{"formula": "monoclinic CsCaMnCl6 (cesium calcium manganese chloride)", "sg": "C2, No. 5", "case": "(100) facet, 13.8 Å thick film", "xc": "PBEsol", "net spin moment [μB per atom]": 0.44}
{"formula": "tetragonal intermetallic FeCoNi3(110)", "sg": "I4mm, No. 107", "case": "6.9 Å thick film", "xc": "HISS", "remark": "doubtful: the cells may be in different spin or electronic states, so their differences needn't come from the stated change", "net spin moment [μB per atom]": 1.58}
{"formula": "tetragonal intermetallic NbVCo2(110)", "sg": "P4/mmm, No. 123", "case": "3.9 Å thick film", "xc": "PBEsol", "remark": "doubtful", "net spin moment [μB per atom]": 0.00}
{"formula": "tetragonal intermetallic Zr3Fe2Ir(110)", "sg": "P4/mmm, No. 123", "case": "9.0 Å thick film", "xc": "PBEsol", "net spin moment [μB per atom]": 0.04}
{"formula": "monoclinic intermetallic PdNi4", "sg": "C2/m, No. 12", "xc": "r²SCAN", "net spin moment [μB per atom]": 0.66}
{"formula": "monoclinic intermetallic FePdNi4(110)", "sg": "C2/m, No. 12", "case": "9.6 Å thick film", "xc": "LDA", "net spin moment [μB per atom]": 0.96}
{"formula": "monoclinic TiTa2Te4 (titanium tantalum telluride)", "sg": "C2/m, No. 12", "case": "(110) facet, 6.9 Å thick film", "xc": "PBEsol", "net spin moment [μB per atom]": 0.16}
{"formula": "orthorhombic intermetallic Mn2Al5Ga", "sg": "Cmmm, No. 65", "xc": "HISS", "net spin moment [μB per atom]": 0.92}
{"formula": "CoPt2Pd", "sg": "R-3m", "case": "(11-20) surface, 4.1 Å film", "xc": "HSE12", "net spin moment [μB per atom]": 0.97}
{"formula": "CoGaGe (cobalt gallium germanide)", "case": "(110) film, thickness ≈ 10 Å, indices referred to the ordered cell, Fe substituted for the outermost Co", "xc": "LDA", "net spin moment [μB per atom]": 0.17}
{"formula": "tetragonal intermetallic InMn2Rh3", "sg": "P4/mmm, No. 123", "xc": "v2-sregTM", "net spin moment [μB per atom]": 1.42}
{"formula": "intermetallic Ru3CoAl4", "case": "(100) film, around 8 Å thick, {110} surface in the parent cubic setting, substitutional Ni on the outermost Al sites", "xc": "HSE06", "net spin moment [μB per atom]": 0.79}
{"formula": "orthorhombic intermetallic FeZn2(001)", "sg": "Cmcm, No. 63", "case": "8.4 Å thick film", "xc": "PBEsol", "net spin moment [μB per atom]": 0.75}
{"formula": "rhombohedral intermetallic CoPtNi3(11-20)", "sg": "R3m, No. 160", "case": "6.4 Å thick film", "xc": "PBEsol", "net spin moment [μB per atom]": 0.88}
{"formula": "orthorhombic intermetallic Pt3Ni2Al(010)", "sg": "Cmmm, No. 65", "case": "11.6 Å thick film", "xc": "HSE06", "remark": "doubtful: the cells may be in different spin or electronic states, so their differences needn't come from the stated change", "net spin moment [μB per atom]": 0.47}
{"formula": "MnWIr6", "sg": "P-6m2", "xc": "PBEsol", "remark": "not the ground state", "net spin moment [μB per atom]": 0.28}